Computed values

| compound | symmetry | system | theory | remark | effective mass of electrons [m₀] |
|---|---|---|---|---|---|
| NaLiO₈Cl₂ | Amm2 | - | PBE | - | 0.71 |
| CsPbI2Br perovskite | P4/mmm | - | PBE | - | 0.18 |
| Sb₇AsS₁₂ | Pm | - | LDA | - | 0.43 |
| PAsO₄ | Pnma | 2D slab, 1L | rev-vdW-DF2 | - | 1.67 |
| Tl₂O (thallium(I) oxide) | R3̄m | 2D slab, N = 4 layers | rVV10 | - | 0.39 |
| tin platinum sulfide SnPtS₄ | P2/m | - | PBE+D3(BJ) | - | 0.49 |
| In₄Al₃GaP₄As₄ | P1 | - | PBEsol | - | 0.08 |
| In₄AsPO₁₀ | P1 | - | PBE | - | 0.56 |
| MgZn₃S₃Se | Pm | - | r2SCAN | - | 0.20 |
| TlIn₂SbS₄ | I4̄2m | - | PBE | doubtful | 0.39 |
| tellurobismuthite (bismuth telluride) | - | 2D slab, N = 2 layers | PBE+D3(BJ) | - | 0.08 |
| Li2Ag2SO | Immm | - | revPBE+D3(BJ) | - | 0.35 |
| In₃Ga₃As₅P | Cm | - | r2SCAN | doubtful: the gap is so narrow that the bands may be inverted | 0.03 |
| YNiSb | F-43m | - | r2SCAN | - | 0.76 |
| HfZrSiGeO8 | I-4m2 | - | PBE | - | 0.77 |
| MgSn2PbO4 | I4mm | - | PBE+D3(BJ) | - | 0.36 |